{"compound": "L10 silver antimony ditelluride", "method": "r2SCAN+rVV10", "λ at the reflectance dip [nm]": 400, "R_min at the reflectivity dip [%]": 31}